DFT results

GeN₈Si₅ (Pm), -2.4% biaxial strain in the (100) plane; HSE06@PBE; calculated band gap: 5.7 eV
LaN₂OTa (Fmmm); DFT (PBE); formation energy: -2.0 eV per atom
L12 AgCu₃ (Pm3̄m); r2SCAN meta-GGA (remark: doubtful); mean Fermi velocity: 9.129 10⁵ m/s
C₂Mo₃N₄Nb₃ (P3̄m1); DFT (PBEsol); bulk modulus: 337 GPa